crystal; symmetry; experimental value; functional; density [g/cm³]; energy above competing phases [meV/atom]; cohesive energy [eV/atom]
CuFeSe2; P-42m; CuFeSe2 (eskebornite, Pm-3m): density 5.44 g/cm³ (calculated from X-ray cell); DFT (PBE); 5.37; -22; 3.71